Simulation summary

## a-InGaZnO4, O atom (bonded to 1 In and 3 Zn; 3.57 Å from the defect) at interstitial H (charge -1; as a hydroxyl; nearest metals Ga at 2.4 Å, Ga at 2.4 Å, Zn at 2.6 Å, Zn at 3.1 Å and Zn at 3.1 Å)
r²SCAN results
remark: such values missed their lab check; a learned potential made the glass; metals trap two of the electrons, and in HSE06 such forms are almost never as stable as charge +1; includes a lasting rearrangement of the glass
electric quadrupole coupling constant C_Q of the O-17 nucleus: 3.32 MHz
electric field gradient asymmetry parameter: 0.85